When Co4PdIn5 (P4/mmm) is calculated with DFT (r2SCAN), the field gradient Vzz (Pd) is -1.15 ×10²¹ V/m², the field gradient's asymmetry (Pd) is 0.77, the quadrupole coupling size (Pd) is 18.4 MHz and the highest NQR line (Pd) is 5.05 MHz.